ScBi2Sb in Cmc21 by AM05 -> density of states within about 0.2 eV of the Fermi level 0.558 states/eV per atom
Mg7S5Se2 in R-3m by PBEsol -> calculated smallest direct gap 2.777 eV